In2O3(111) (bixbyite), fluorinated with 10.1 F atoms per nm², etch step *InF3 + *O + HF(g) + HF(g) → *InF3-F + *O-H + HF(g) (HF splitting its H-F bond over InF3 and O, with a second HF as the proton's relay), at a site with one In that starts bonded to O at 2.09, O at 2.17, O at 2.29, F at 2.11, F at 2.16 and F at 2.24 Å, 1.78 nm² cell; RPBE//r2SCAN+rVV10 (remark: not checked against measurements; the surface has many forms, and lower ones may exist); E(slab with both reactants co-adsorbed) − E(slab) − ΣE(isolated molecules): -0.47 eV
unsupported (010) nanosheet comprising 6 cationic layers of orthorhombic Pca21-HfO2, polar axis c, 2×1 cell, bare, doped with 1 La for Hf and 1 interstitial H per 53 Å² cell, dopants in the second cation layer at the face with the higher vacuum level before doping; LDA on r2SCAN+rVV10 geometries (remark: the same calculation in r2SCAN+rVV10 missed its lab check); segregation energy relative to the film center (negative if favorable): -0.585 eV per La
amorphous In-Ga-Zn oxide (In:Ga:Zn = 2:1:2), O atom (bonded to 1 In, 1 Ga and 2 Zn at 1.98 to 2.19 Å), defect-free, quenched sample 5; HSE06 on r2SCAN geometries (remark: such values missed their lab check; a learned potential made the glass); ¹⁷O quadrupole coupling constant (C_Q): 2.44 MHz
cubic BN (F-43m) with Se/(Se+N) = 1.56% (1.3×10²¹ cm⁻³), periodic array of neutral dopants, at the undoped r2SCAN lattice, no spin-orbit coupling; HSE06 on r2SCAN geometries (remark: this method missed its lab check); εF − εv: 5.985 eV; electron optical mass: 0.405 m_e; unscreened free-carrier plasma energy: 2.13 eV